First-principles data

According to PBEsol on r2SCAN+rVV10 geometries, a Pbcn Hf<sub>0.5</sub>Zr<sub>0.5</sub>O<sub>2</sub> (011) slab in vacuum (8 cation layers) (indexed on a 4.9 × 5.7 × 5.2 Å cell, Hf and Zr in alternate planes, with 2 H2O taken up on each face per 38 Å² cell) (remark: not checked against measurements; it may have no barrier to the lower form; sensitive to the arrangement of H; only metastable) has an unsigned vacuum potential jump ΔV<sub>vac</sub> between opposite faces of 0.12 eV.